First-principles data

| Compound | Symmetry | Case | Method | Result |
|---|---|---|---|---|
| tetragonal tungsten ruthenium silicide WRu5Si4 | P4/mmm | - | WC | ΔHf -0.54 eV atom⁻¹ |
| ScAg2Zn | P4mm | (110) surface, 9.4 Å film | r2SCAN | calculated band gap 0.00 eV |
| monoclinic CoAu3Cu2Sn6 intermetallic | C2/m | - | HISS | density of states within about 0.4 eV of the Fermi energy 0.287 states/eV per atom |
| Ru4IrNiAl4 | P4mm | (110) surface, 8.3 Å film | MS-PBEl | WF 4.82 eV |